Simulation summary

Li3Cs3As2 (R-3m); MACE-MPA-0 (machine-learned potential); K0 15 GPa
AlGaP2 (P-4m2), external pressure of 2 GPa; GFN1-xTB (tight binding); mean atomic volume 21 Å³/atom
Ni3YB2 (P6/mmm); LDA; electronic DOS in a window of about ±0.2 eV centered on the Fermi energy 0.633 states/eV per atom
ZrHfSc6Mg4 (I4/mmm), biaxial ε∥ = -2%, (001) plane; GGA-PBEsol; mean atomic volume 22 Å³/atom
high-pressure orthorhombic iron tetraphosphide; r²SCAN+rVV10; computed minimum direct band gap 1.339 eV [measured: FeP4 (monoclinic, P21/c): band gap = 0.32 eV (300 K, thermal gap, twice the resistivity activation energy, resistivity vs temperature)]
Ge2Si3C2 (R3m); PET-OMat-S (machine-learned potential); Hill-averaged shear modulus GH 56.85 GPa; Hill-averaged Young's modulus 145.0 GPa; C11 161.8 GPa; C12 53.21 GPa; C13 78.93 GPa; C33 255.7 GPa
TaV2Si6 (C222); SG4; ΔEf -0.7 eV per atom
Al3Cu2Rh (P-3m1); r²SCAN; K0 162 GPa
SrMgAg4Sn2 (R-3m); r²SCAN; crystallographic density Dx 7.223 g/cc; mean distance to the closest neighbouring atom 2.827 Å; a 4.756 Å; c lattice constant 27.49 Å; avg. 1NN shell distance (Ag site) 3.019 Å
carbonyl sulfide (R3m); rVV10; directional harmonic mean hole mass ⟨1/mh*⟩⁻¹ 3.418 m₀
In4Pt4Co4Zr3Hf (P-43m); HSE06; computed band gap 0.0 eV
KCoO2 (R-3m); GW (G0W0 from PBE); computed minimum direct band gap 1.972 eV
LaW2SiGeC (P4mm); r²SCAN+SOC; electronic DOS in a window of about ±0.2 eV centered on the Fermi energy 0.362 states/eV per atom
Bi2ScZr3La4Sb2 (C2); HSE06 (remark: doubtful: it includes the strain energy of another functional's geometry); ΔEf -0.8 eV per atom
epsilon-titanium monoxide; GFN1-xTB (tight binding); electronic DOS in a window of about ±0.2 eV centered on the Fermi energy 0.833 states/eV per atom
Zr3Ge4 (Cmcm), biaxial ε∥ = +1%, (100) plane; GGA-PBEsol; electronic DOS in a window of about ±0.4 eV centered on the Fermi energy 0.418 states/eV per atom; E_strained − E_unstrained 2.334 meV atom⁻¹; direction-averaged in-plane stress σip (positive for tension) 2.029 GPa